DFT results

r2SCAN+U gives LiCo₂FeO₄ [I4̄2m, tetragonal] a lowest Γ-point optical phonon frequency across both magnetic orders of 163 1/cm and a zone-center phonon frequency shift due to spin-phonon coupling of 14 1/cm.